First-principles data

V<sub>4</sub>O<sub>5</sub> (vanadium oxide) [I4/m]; r2SCAN; density 5.23 g/cm³